Computed values

[HSE06 ΔSCF on r²SCAN+rVV10 geometries] clean (001) face of HfO2 in the monoclinic phase, surface Hf atom (bonded to 5 O, and to N of the adsorbate; 0.8 Å below the adsorbate-free surface's top heavy atom) beside reacted SiH(NMe2)3 (split into C4H13N2Si (on Hf and O) and C2H6N (on Hf)), coverage 0.95 × 10¹⁴ cm⁻² (remark: its lab check passed, but had no case like this; the surface is metastable, as it has a lower form; other products may be lower; less sure for a transition metal in a compound): ΔEB(Hf 4f7/2) relative to the substrate line = -0.17 eV